Simulation summary

AgRu [P-6m2], (11-20) slab, 6.7 Å slab / PBE / vacuum work function 4.3 eV
ThCr2Si2-type SrCo2P2 [I4/mmm], (101) surface, 3.5 Å film / PBEsol / vacuum work function 4.6 eV